At the PET-OMat-S (machine-learned potential) level, Li4 Ti3 Zr1 (I4mm) shows an atomic volume of 19.4 Å³ per atom.
According to PBEsol, a neutral N-site vacancy (site 2 of 3) in Hf1 N4 Ti3 (Pmmm) (calculated in a cell of 32 atoms) has an avg. 1NN radial relaxation around the defect (+ outward, − inward) of 0.064 Å and a largest displacement of a host atom of 0.083 Å.
At the PBE level, ZrSnSe4 (Imma) shows an a of 7.613 Å, a lattice parameter b of 7.799 Å, a c-axis length of 11.21 Å, a crystallographic density Dx of 5.246 g/cm^3, an average nearest-neighbor distance ⟨dNN⟩ of 2.720 Å and an average nearest-neighbor distance around Zr (CN = 6) of 2.719 Å.
According to TPSS, the Ge1 Se1 Sn2 Te2(11-20) surface (P3m1) (6.4 Å thick) has a conduction band minimum below the vacuum level of 4.14 eV.
According to r2SCAN, a neutral Mn-site vacancy in Mn1 O1 (R-3m) (32-atom supercell at +4.5% (0001) epitaxial strain) has a total spin magnetic moment of the cell of 3 μ_B and a maximum local spin moment of 4.125 μ_B.
At the PBE level, neutral Si on the Co site in Co3 Ni1 Si8 (Pm-3m) (calculated in a cell of 24 atoms) shows a density of states within about 0.4 eV of the Fermi energy of 0.244 states/eV per atom.
At the PBE level, a neutral N interstitial in Ge1 N4 Si2 (Imma) (28-atom supercell, elemental reference states) shows a formation energy of 5.14 eV.
According to PBE, Br1 La1 Se1 (Pnma) (remark: without LO-TO splitting) has a highest phonon wavenumber at q = 0 (without LO–TO splitting) of 165 1/cm.